Computed values

Ag10PtAu (Fmmm) by HSEsol → atomic volume 16.6 Å3/atom
Pt$_{4}$Si$_{3}$Ge$_{5}$ (P$\bar{4}$3m) by rMS-RPBEl → atomic volume 17.4 Å3/atom
Lu$_{2}$SiS (R$\bar{3}$m) by r2SCAN+SOC → atomic volume 21.4 Å3/atom
Mg2Hg2RhNi (C2) by PET-OMat-S (machine-learned potential) → atomic volume 20.0 Å3/atom
OsSi$_{2}$ (Fm$\bar{3}$m) by DFT (PBEsol) → atomic volume 15.3 Å3/atom
Mg$_{2}$BiSbO$_{6}$ (R$\bar{3}$) by PBEsol+U+D3(BJ) → atomic volume 12.4 Å3/atom
SiAs (R-3m) by HSE06+D3(BJ) → atomic volume 21.4 Å3/atom
BaSr$_{2}$CaSe$_{4}$ (P2/m) by r2SCAN meta-GGA → atomic volume 31.2 Å3/atom